DFT results

monoclinic strontium indium fluoride SrIn2F8 (space group C2/m) | r²SCAN | nearest-neighbour bond length d(In–F): 2.16 Å | nearest-neighbour bond length d(Sr–F): 2.53 Å
Ba2Ca2P2Se (space group I4/mmm) | r2SCAN+rVV10 | nearest-neighbour bond length d(Ca–Se): 2.60 Å | nearest-neighbour bond length d(Ba–Se): 3.13 Å | nearest-neighbour bond length d(Ba–P): 3.21 Å